crystal	space group	theory	volume [Å^3/atom]
orthorhombic Sc-Pd-Ga compound Sc5Pd2Ga5	Immm	r2SCAN	18